Simulation summary

1. SrHf(BO3)2 in R-3: HSE06, of the electrons alone, at long wavelengths birefringence 0.121, refractive index 1.732
2. Bi7AlPd16 in I4mm, #107: r2SCAN net magnetic moment 0.00 μB per atom
3. FeCoNi$_2$ in P4/mmm, #123: r2SCAN shear modulus 88 GPa, Young's modulus 230 GPa
4. U$_2$GeSi$_5$ in I4/mmm, #139: PBEsol net magnetic moment 0.00 μB per atom
5. BaNiAs$_2$ in Cmcm, #63, (001) slab, nonmagnetic calculation: r2SCAN work function 3.23 eV
6. NaSn$_2$I$_5$ in Cmcm, #63, (001) slab: r2SCAN surface energy 0.08 J/m²
7. Zn2AsBr in I-42d, #122: G0W0 with spin-orbit coupling calculated band gap 2.43 eV
8. In$_3$TaTe$_4$ in I$\bar{4}$3m, #217: r2SCAN volume 35.8 Å³ per atom
9. KWO$_3$F in P321, #150: r2SCAN formation energy -2.56 eV per atom
10. Y$_6$Hf$_5$N$_9$ in R$\bar{3}$m, #166: r2SCAN volume 14.5 Å³ per atom
11. Cr$_3$Sb$_5$O$_{16}$ in Cc, #9: r2SCAN+U formation energy -1.88 eV per atom
12. Mo$_3$Ir in Pm$\bar{3}$n, #223, (110) slab: PBEsol surface energy 3.23 J/m²
13. Zr$_3$Cd$_2$B$_4$ in P$\bar{3}$m1, #164: r2SCAN mean surface energy of the equilibrium shape 1.54 J/m², share of the equilibrium shape on its main form of face 44 %, flatness of the equilibrium shape 2.02, elongation of the equilibrium shape 1, sphericity of the equilibrium shape 0.86, formation energy of a 5 nm particle -0.545 eV per atom
14. Zr$_4$TiGe$_3$ in I4/mcm, #140: r2SCAN formation energy -0.83 eV per atom
15. KBe$_6$I$_{13}$ in R$\bar{3}$, #148, (02$\bar{2}$1) slab: the study of adsorption in HSE06 (starting from r2SCAN+rVV10's structures) adsorption energy of CO by HSE06 -0.59 eV
16. Ta$_{35}$WN$_{18}$ in P1, #1, (1$\bar{1}$1) slab: r2SCAN surface energy 2.67 J/m²